Computed values

In_i in amorphous W4N (inserted into the largest voids, then relaxed, average over sites) was studied in RPBE on r²SCAN geometries (remark: the same calculation in r2SCAN missed its lab check; a learned potential made the glass; a lower path may be missing; other atoms move most in some hops; single hops understate the barrier to diffusion), where its lowest single-hop migration barrier equals 2.57 eV.
Within r2SCAN meta-GGA, Si_i in amorphous W50Si20N30 (inserted into the largest voids, then relaxed, average over sites) (remark: this method missed its lab check; a learned potential made the glass; the glass settled further at some sites; some hops don't start from their lowest state; single hops understate the barrier to diffusion) is found to have a lowest single-hop migration barrier of 0.87 eV and a solution energy at the easiest hop's saddle against bulk Si of 1.53 eV.
P_i in amorphous W36Si14N50 (inserted into the largest voids, then relaxed, average over sites) was studied in PBEsol on r²SCAN geometries (remark: the same calculation in r2SCAN missed its lab check; a learned potential made the glass; some hops end in hardly any well; some hops don't start from their lowest state; the glass settled further at some sites; single hops understate the barrier to diffusion), where its lowest single-hop migration barrier equals 1.36 eV and its solution energy at the easiest hop's saddle against bulk P equals 1.28 eV.
Pd_i in amorphous Ti38B25N37 (inserted into the largest voids, then relaxed, average over sites) was studied in PBEsol on r²SCAN geometries (remark: the same calculation in r2SCAN missed its lab check; a learned potential made the glass; other atoms move most in some hops; single hops understate the barrier to diffusion), where its lowest single-hop migration barrier equals 1.11 eV and its solution energy at the easiest hop's saddle against bulk Pd equals 1.58 eV.
Within r2SCAN meta-GGA, an extra Ti atom in amorphous Ni50Ta50 (relaxed from the largest voids, mean over sites) (remark: this method missed its lab check; a learned potential made the glass; single hops understate the barrier to diffusion) is found to have a lowest single-hop migration barrier of 1.61 eV.
Within RPBE on r²SCAN geometries, Au_i in amorphous Ni55W45 (inserted into the largest voids, then relaxed, average over sites) (remark: the same calculation in r2SCAN missed its lab check; a learned potential made the glass; other atoms move most in some hops; single hops understate the barrier to diffusion) is found to have a lowest single-hop migration barrier of 1.96 eV.
Within PBEsol on r²SCAN geometries, Pd_i in amorphous Ru37Ta37N26 (inserted into the largest voids, then relaxed, average over sites) (remark: the same calculation in r2SCAN missed its lab check; a learned potential made the glass; single hops understate the barrier to diffusion) is found to have a lowest single-hop migration barrier of 1.63 eV and a solution energy at the easiest hop's saddle against bulk Pd of 2.25 eV.
an extra Ag atom in amorphous Ru50Ti50 (relaxed from the largest voids, mean over sites) was studied in PBEsol on r²SCAN geometries (remark: the same calculation in r2SCAN missed its lab check; a learned potential made the glass; a lower path may be missing; the glass settled further at some sites; other atoms move most in some hops; single hops understate the barrier to diffusion), where its lowest single-hop migration barrier equals 1.26 eV.
La_i in amorphous TaB2 (inserted into the largest voids, then relaxed, average over sites) was studied in PBEsol on r²SCAN geometries (remark: the same calculation in r2SCAN missed its lab check; a learned potential made the glass; other atoms move most in some hops; single hops understate the barrier to diffusion), where its lowest single-hop migration barrier equals 4.02 eV and its solution energy at the easiest hop's saddle against bulk La equals 6.91 eV.
Within PBEsol on r²SCAN geometries, Re_i in amorphous TiB2 (inserted into the largest voids, then relaxed, average over sites) (remark: the same calculation in r2SCAN missed its lab check; a learned potential made the glass; the glass settled further at some sites; single hops understate the barrier to diffusion) is found to have a lowest single-hop migration barrier of 2.27 eV and a solution energy at the easiest hop's saddle against bulk Re of 1.78 eV.
Within RPBE on r²SCAN geometries, an extra Hf atom in amorphous Ni55W45 (relaxed from the largest voids, mean over sites) (remark: the same calculation in r2SCAN missed its lab check; a learned potential made the glass; single hops understate the barrier to diffusion) is found to have a lowest single-hop migration barrier of 2.60 eV.
Within PBEsol on r²SCAN geometries, Hf_i in amorphous Cu50Zr50 (inserted into the largest voids, then relaxed, average over sites) (remark: the same calculation in r2SCAN missed its lab check; a learned potential made the glass; other atoms move most in some hops; single hops understate the barrier to diffusion) is found to have a lowest single-hop migration barrier of 0.97 eV.
an extra Pd atom in amorphous Ru70Ta30 (relaxed from the largest voids, mean over sites) was studied in PBEsol on r²SCAN geometries (remark: the same calculation in r2SCAN missed its lab check; a learned potential made the glass; some hops end in hardly any well; single hops understate the barrier to diffusion), where its lowest single-hop migration barrier equals 1.84 eV.
an extra La atom in amorphous Cu50Zr50 (relaxed from the largest voids, mean over sites) was studied in PBEsol on r²SCAN geometries (remark: the same calculation in r2SCAN missed its lab check; a learned potential made the glass; single hops understate the barrier to diffusion), where its lowest single-hop migration barrier equals 1.46 eV.
Within PBEsol on r²SCAN geometries, an extra Zn atom in amorphous Cu50Zr50 (relaxed from the largest voids, mean over sites) (remark: the same calculation in r2SCAN missed its lab check; a learned potential made the glass; other atoms move most in some hops; single hops understate the barrier to diffusion) is found to have a lowest single-hop migration barrier of 0.69 eV.
Hf_i in amorphous W4N (inserted into the largest voids, then relaxed, average over sites) was studied in r2SCAN meta-GGA (remark: this method missed its lab check; a learned potential made the glass; the glass settled further at some sites; single hops understate the barrier to diffusion), where its lowest single-hop migration barrier equals 3.19 eV and its solution energy at the easiest hop's saddle against bulk Hf equals 3.06 eV.